monoclinic HfO2, Mn on the Hf site, M_tot = 4 μ_B at q = -1, M_tot = 5 μ_B at q = -2 by HSE06 (remark: such values missed their lab check) -> relaxation energy in charge state -1, from the equilibrium geometry of charge state -2 1.39 eV, Huang–Rhys factor in charge state -1, starting from the geometry of charge state -2 31, effective mode energy in charge state -1, one-dimensional -1/-2 configuration coordinate 40 meV, relaxation energy in charge state -2, from the equilibrium geometry of charge state -1 1.60 eV, Huang–Rhys factor in charge state -2, starting from the geometry of charge state -1 42, effective mode energy in charge state -2, one-dimensional -1/-2 configuration coordinate 34 meV
β-Si3N4, Ge on the N site, N site in a shell of 3 Si, mean radius 1.73 Å, charge states +1 and 0 with net moments of 0 μB and 1 μB respectively by HISS (remark: one charge is never the lowest (negative U); such values missed their lab check) -> relaxation energy in charge state +1, from the equilibrium geometry of charge state 0 1.07 eV, Huang–Rhys factor in charge state +1, starting from the geometry of charge state 0 28, effective mode energy in charge state +1, one-dimensional +1/0 configuration coordinate 33 meV, relaxation energy in charge state 0, from the equilibrium geometry of charge state +1 1.55 eV, Huang–Rhys factor in charge state 0, starting from the geometry of charge state +1 54, effective mode energy in charge state 0, one-dimensional +1/0 configuration coordinate 26 meV
low quartz (SiO2), Zn on the Si site, M_tot = 2 μ_B at q = +2, M_tot = 1 μ_B at q = +1 by r2SCAN (remark: it has rearranged away from the named sites; the same atoms are lower as another defect; the spin is unsure; one charge would lose its carrier to a band; from an extrapolated curve; such values missed their lab check) -> relaxation energy in charge state +2, from the equilibrium geometry of charge state +1 0.73 eV, Huang–Rhys factor in charge state +2, starting from the geometry of charge state +1 21